| compound | case | functional | remark | result |
|---|---|---|---|---|
| isolated slab with 6 metal-atom layers built from bulk ferroelectric Pca21 HfO2 in the (001) orientation | bulk P ∥ c, 1×2 cell, 3 × [OH⁻(ads) on the +P face, H⁺(ads) on the −P face] per 52 Å² cell | r2SCAN+rVV10 | not checked against measurements | mean metal–OH distance for OH bonded to 2 metal atoms at the positive polar face 2.19 Å; average Bader charge of OH coordinated to 2 cations on the positively polarized surface -0.68 e |
| oxygen vacancy near the a-HfO2/a-InGaZnO4 interface | 0.8 Å into the amorphous InGaZnO4 from interface 1, total charge +2, reaction: H in the O vacancy + H on a nearby anion → the vacancy + H2 | HSE | one path at one site in one model; not checked against measurements | barrier for the forward reaction 1.45 eV; reverse activation energy 0.45 eV; reaction energy, ΔE 1.00 eV |
| gas-phase dissociative electron attachment e⁻ + Rh(EtCp)(C2H4)2 → Rh(C2H4)2 + EtCp⁻ | - | r2SCAN-D4//ωB97X-D3(BJ) | not checked against measurements | 0 K thermochemical limit for the reaction 1.86 eV |
| gaseous Ca(OAc)2 | - | PBE0-D3(BJ) | - | Ca-O bond length (central atom to ligand) 2.265 Å; IAO charge on the central Ca 1.81 e; Bader charge of the central Ca atom 1.66 e |